DFT results

compound & system & functional & remark & result \\
\hline
clean TiN(100) surface & ordered monolayer of the sulfonic acid C8H18O3S (R-SO3H → RSO3* + ½ H2, R = octyl), surface density 3.74 molecules per nm², 1 in each cell & rev-vdW-DF2 & - & gauche defect count of the molecular tails 0 per cell; average number of bonds formed with the substrate 2 per molecule; mean molecule–substrate oxygen–titanium bond distance 2.08 angstrom \\
clean Ta(110) & ordered monolayer of the thiol C12H23F3S (R-SH → RS* + ½ H2, R = 12,12,12-trifluorododecyl), surface density 3.26 molecules per nm², 1 in each cell & rev-vdW-DF2 & - & gauche defect count of the molecular tails 0 per cell; average number of bonds formed with the substrate 4 per molecule; mean molecule–substrate sulfur–tantalum bond distance 2.58 angstrom \\
clean Pt(111) & ordered monolayer of the phosphonic acid C11H25O4P (R-PO(OH)2 → RPO3H* + ½ H2, R = 11-hydroxyundecyl), surface density 5 molecules per nm², 1 in each cell & rev-vdW-DF2 & includes a rearrangement of the surface & gauche defect count of the molecular tails 0 per cell; average number of bonds formed with the substrate 2 per molecule; mean molecule–substrate oxygen–platinum bond distance 2.17 angstrom \\
clean RuAl(110) surface & ordered monolayer of the phosphonic acid C11H25O4P (R-PO(OH)2 → RPO3H* + ½ H2, R = 11-hydroxyundecyl), surface density 3.19 molecules per nm², 2 in each cell & rev-vdW-DF2 & r2SCAN+rVV10's magnetism here may be an artefact & gauche defect count of the molecular tails 0 per cell; average number of bonds formed with the substrate 2 per molecule; mean molecule–substrate oxygen–aluminum bond distance 1.89 angstrom; mean molecule–substrate oxygen–ruthenium bond distance 2.23 angstrom \\
clean Al(111) & ordered monolayer of the sulfonic acid C4H10O3S (R-SO3H → RSO3* + ½ H2, R = butyl), surface density 4.15 molecules per nm², 2 in each cell & rev-vdW-DF2 & - & gauche defect count of the molecular tails 0 per cell; average number of bonds formed with the substrate 2 per molecule; mean molecule–substrate oxygen–aluminum bond distance 1.95 angstrom \\
clean Cu(110) & ordered monolayer of the thiol C8H18S (R-SH → RS* + ½ H2, R = octyl), surface density 5.58 molecules per nm², 1 in each cell & rev-vdW-DF2 & without the metal adatoms that real thiolates bind & gauche defect count of the molecular tails 0 per cell; average number of bonds formed with the substrate 2 per molecule; mean molecule–substrate sulfur–copper bond distance 2.24 angstrom \\